{"compound": "MgTiSiO5", "space_group": "P1, triclinic", "method": "r²SCAN + SOC", "band gap Eg including spin-orbit coupling (r2SCAN) [eV]": 3.30}
{"compound": "NH4AgWS4", "space_group": "I-4, tetragonal", "method": "r²SCAN + SOC", "band gap Eg including spin-orbit coupling (r2SCAN) [eV]": 1.83}
{"compound": "Tl3SeF", "space_group": "P2_1/m, monoclinic", "method": "r²SCAN + SOC", "band gap Eg including spin-orbit coupling (r2SCAN) [eV]": 0.28}
{"compound": "ordered Rb2Te0.5S0.5", "space_group": "P4/mmm, tetragonal", "method": "r²SCAN + SOC", "band gap Eg including spin-orbit coupling (r2SCAN) [eV]": 2.11}
{"compound": "NaAgZn2Cl6", "space_group": "C2/c, monoclinic", "method": "r²SCAN + SOC", "band gap Eg including spin-orbit coupling (r2SCAN) [eV]": 3.13}
{"compound": "SrHf(PO4)2", "space_group": "C2/m, monoclinic", "method": "r²SCAN + SOC", "band gap Eg including spin-orbit coupling (r2SCAN) [eV]": 5.38}
{"compound": "B4PoO8", "space_group": "C2/c, monoclinic", "method": "r²SCAN + SOC", "band gap Eg including spin-orbit coupling (r2SCAN) [eV]": 3.40}
{"compound": "Li11TiP5", "space_group": "Cm, monoclinic", "method": "r²SCAN + SOC", "band gap Eg including spin-orbit coupling (r2SCAN) [eV]": 0.78}
{"compound": "Ca6Te5Se", "space_group": "C2/m, monoclinic", "method": "r²SCAN + SOC", "band gap Eg including spin-orbit coupling (r2SCAN) [eV]": 1.69}
{"compound": "tellurium dioxide", "space_group": "P-1, triclinic", "method": "r²SCAN + SOC", "band gap Eg including spin-orbit coupling (r2SCAN) [eV]": 3.07, "experiment": "TeO2 (α, P41212): optical gap = 3.75 eV"}
{"compound": "Ag2CuBrCl2", "space_group": "Cmc2_1, orthorhombic", "method": "r²SCAN + SOC", "band gap Eg including spin-orbit coupling (r2SCAN) [eV]": 1.26}
{"compound": "CsLa3F10", "space_group": "Fm-3m, cubic", "method": "r²SCAN + SOC", "band gap Eg including spin-orbit coupling (r2SCAN) [eV]": 7.11}
{"compound": "Cs3CuHf2Te10", "space_group": "P-1, triclinic", "method": "r²SCAN + SOC", "band gap Eg including spin-orbit coupling (r2SCAN) [eV]": 1.29}
{"compound": "Cd(NO3)(OH)·H2O", "space_group": "Pbca", "method": "r²SCAN + SOC", "band gap Eg including spin-orbit coupling (r2SCAN) [eV]": 3.82}
{"compound": "strontium lanthanum gallate", "space_group": "I4mm, tetragonal", "method": "r²SCAN + SOC", "band gap Eg including spin-orbit coupling (r2SCAN) [eV]": 3.72}
{"compound": "GaOF", "space_group": "Pmmn, orthorhombic", "method": "r²SCAN + SOC", "band gap Eg including spin-orbit coupling (r2SCAN) [eV]": 3.94}